{"compound": "trigonal Rb2LiRhBr6", "space_group": "P-3m1, #164", "method": "SevenNet-0+D3(BJ) (machine-learned potential)", "lowest zone-center optical phonon frequency (negative if imaginary) [cm^-1]": 29.49}
{"compound": "rhombohedral Mg2AlNbO6", "space_group": "R3, #146", "method": "HISS", "calculated minimum direct band gap [eV]": 6.559, "orientationally averaged effective hole mass (harmonic average) [m_0]": 1.596}
{"compound": "trigonal NbMo3C2N2", "space_group": "P-3m1, #164", "method": "MACE-MPA-0 (machine-learned potential)", "bulk modulus [GPa]": 355}
{"compound": "orthorhombic La2Ag4ZnIn3", "space_group": "Amm2, #38", "system": "under +6.75% shear between [100] and [010]", "method": "LDA", "DOS within ~0.2 eV of EF [states/eV per atom]": 0.679}
{"compound": "hexagonal TaNiP", "space_group": "P-6m2, #187", "method": "GGA-PBEsol", "lowest zone-center optical phonon frequency (negative if imaginary) [cm^-1]": 167.2}
{"compound": "monoclinic BaLiBSe3", "space_group": "C2/m, #12", "system": "under 6 GPa pressure", "method": "DD-RSH-CAM", "calculated band-gap energy [eV]": 2.20}
{"compound": "zinc-blende magnesium selenide", "method": "QSGW", "calculated minimum direct band gap [eV]": 4.990, "experiment": "band gap 4.05 eV (zinc blende, 300 K)"}
{"compound": "tetragonal LuPt2Si2", "space_group": "I4/mmm, #139", "method": "PET-OMat-S (machine-learned potential)", "remark": "without LO-TO splitting", "highest Γ-point phonon frequency [cm^-1]": 475}
{"compound": "tetragonal MgTiZr2C", "space_group": "P4/mmm, #123", "method": "r²SCAN", "DOS within ~0.2 eV of EF [states/eV per atom]": 0.568, "intraband plasma frequency ωp (isotropic average) [eV]": 3.516, "intraband plasma energy for polarisation parallel to the basal plane [eV]": 3.520, "c-axis Drude plasma frequency [eV]": 3.509, "ρ0λ averaged over transport directions [10⁻¹⁶ Ω m²]": 16.09, "basal-plane ρλ [10⁻¹⁶ Ω m²]": 16.79}
{"compound": "rhombohedral zinc silicon nitride (ZnSiN2)", "space_group": "R-3m, #166", "method": "LDA", "remark": "doubtful: it includes the strain energy of another functional's geometry", "enthalpy of formation [eV atom⁻¹]": -0.67}
{"compound": "trigonal CV2", "space_group": "P-3m1, #164", "system": "ε_[0001] = +3%, uniaxial", "method": "PET-OMat-S (machine-learned potential)", "lowest zone-center optical phonon frequency (negative if imaginary) [cm^-1]": 222.6}
{"compound": "orthorhombic Ta2VCN2", "space_group": "Ama2, #40", "method": "r²SCAN", "bulk resistivity at room temperature [uOhm cm]": 35.4}